{"formula": "quadruple perovskite calcium copper titanate", "case": "+1.5% biaxial strain in the (001) plane, other dimensions held", "xc": "DFT (PBE)", "avg. NN distance rNN [angstrom]": 2.027, "distance from calcium to the closest atom in its first coordination shell [angstrom]": 2.629, "maximum distance from Ca to its first-shell neighbors [angstrom]": 2.657}
{"formula": "hexagonal barium chloride", "case": "-0.5% uniaxial strain along [11-20]", "xc": "DFT (PBEsol)", "direction-averaged hole mass mh (harmonic mean) [m_0]": 1.085, "total energy per atom referenced to zero strain [meV per atom]": 0.087, "uniaxial tensile stress (negative in compression) [GPa]": -0.200}
{"formula": "RuGe2", "sg": "Fm-3m", "xc": "PET-OMat-S (machine-learned potential)", "lowest optical-branch frequency at the BZ center (negative for an imaginary mode) [cm⁻¹]": 152.0}
{"formula": "Ni2SnBi", "sg": "P-6m2", "xc": "DFT-LDA", "calculated VBM–CBM gap [eV]": 0.00}
{"formula": "Co7Cu3", "sg": "Amm2", "case": "+2% uniaxial strain along [010], other dimensions held", "xc": "PET-OMat-S (machine-learned potential)", "total energy per atom referenced to zero strain [meV per atom]": 3.825, "uniaxial tensile stress (negative in compression) [GPa]": 5.328}
{"formula": "ordered Zr0.5Ti0.5S3", "case": "two-dimensional (2D) nanosheet, +4.5% biaxial strain in its plane", "xc": "LAK", "remark": "doubtful", "electron affinity (EA) [eV]": 5.04}
{"formula": "FeSi-type OsSi", "sg": "P213", "observed": "band gap 0.34 eV (direct)", "xc": "HSE06@PBE", "calculated VBM–CBM gap [eV]": 1.03}
{"formula": "TiPdSi4", "sg": "R-3m", "xc": "DFT (PBE)", "volume [Å^3/atom]": 16.2}
{"formula": "GaIn2N3", "sg": "P-3m1", "xc": "DFT (PBE)", "B0 [GPa]": 171}
{"formula": "ordered Hf0.5Zr0.5S2", "sg": "P-3m1", "xc": "HSE06@PBE", "calculated VBM–CBM gap [eV]": 1.66}
{"formula": "WMoS2Te2", "sg": "P3m1", "xc": "DFT-LDA", "remark": "doubtful: it includes the strain energy of another functional's geometry", "ΔHf [eV per atom]": -0.53}
{"formula": "V2WTiO8", "sg": "Pm", "xc": "DFT (PBE)", "calculated VBM–CBM gap [eV]": 0.00}
{"formula": "vanadium dioxide(R)", "case": "+2.25% shear strain between [001] and [110]", "xc": "LDA (VWN)", "density of electronic states g(E) within roughly 0.2 eV on either side of the Fermi level [states/eV per atom]": 0.600, "near-EF spin polarization [%]": 68.69, "maximum atom-resolved spin moment [Bohr magnetons]": 0.861}
{"formula": "tungsten triselenide", "sg": "P6/mmm", "xc": "DFT (PBE)", "elastic stiffness constant C33 [GPa]": 153.0, "elastic stiffness constant C44 [GPa]": 12.87, "Poisson's ratio (Voigt–Reuss–Hill average)": 0.281, "longitudinal acoustic velocity (polycrystalline average) [km s⁻¹]": 4.255, "aggregate shear-wave velocity VS [km s⁻¹]": 2.350, "Debye temperature derived from elastic moduli [K]": 243.4}
{"formula": "Mo2WO9", "sg": "P-3m1", "case": "at 2.5 GPa", "xc": "HSE06 hybrid DFT", "calculated VBM–CBM gap [eV]": 1.09}
{"formula": "alpha-silicon nitride", "case": "-1% biaxial strain in the (11-20) plane", "observed": "unstrained Si3N4 (α, P31c): a = 7.748, c = 5.618 Å (298 K), density 3.2 g/cm³ (300 K)", "xc": "DFT (PBEsol)", "lattice parameter a [angstrom]": 7.727, "c [angstrom]": 5.577, "D_calc [g/cm³]": 3.204, "avg. NN distance rNN [angstrom]": 1.724, "distance from nitrogen to the closest atom in its first coordination shell [angstrom]": 1.714, "maximum distance from N to its first-shell neighbors [angstrom]": 1.746}
{"formula": "L10 FePd", "sg": "P4/mmm", "case": "spins alternating (110) planes", "xc": "DFT (PBEsol)", "volume [Å^3/atom]": 13.2}
{"formula": "molybdenum monoarsenide", "sg": "P63/mmc", "xc": "DFT-LDA", "volume [Å^3/atom]": 15.5}
{"formula": "α-magnesium bismuthide", "observed": "a = 4.67, c = 7.4 Å (anti-La2O3 type (D5_2)), density 5.945 g/cm³ (298 K)", "xc": "DFT (PBEsol)", "lattice parameter a [angstrom]": 4.657, "c [angstrom]": 7.332, "D_calc [g/cm³]": 5.919, "avg. NN distance rNN [angstrom]": 2.954}
{"formula": "GeBiSbTe4", "sg": "R3m", "case": "-1.5% biaxial strain in the (0001) plane", "xc": "rev-vdW-DF2", "lattice parameter a [angstrom]": 4.256, "c [angstrom]": 42.05, "D_calc [g/cm³]": 6.903, "avg. NN distance rNN [angstrom]": 3.007, "distance from bismuth to the closest atom in its first coordination shell [angstrom]": 3.078, "maximum distance from Bi to its first-shell neighbors [angstrom]": 3.215}
{"formula": "ZrW2MoN4", "sg": "P3m1", "xc": "r2SCAN meta-GGA", "volume [Å^3/atom]": 10.6}
{"formula": "WSSe", "sg": "P-6m2", "xc": "PET-OMat-S+D3(BJ) (machine-learned potential)", "volume [Å^3/atom]": 18.7}
{"formula": "W2MoO9", "sg": "Cmmm", "case": "+3% biaxial strain in the (010) plane", "xc": "DFT (PBEsol)", "mean in-plane stress σ∥ (positive = tensile) [GPa]": 12.74}
{"formula": "ordered NbS1.5Se0.5", "sg": "P-3m1", "xc": "DFT-LDA", "remark": "doubtful: it includes the strain energy of another functional's geometry", "energy per atom referenced to the P-6m2-ordered phase with 15% unlike pairs [meV per atom]": -4.003}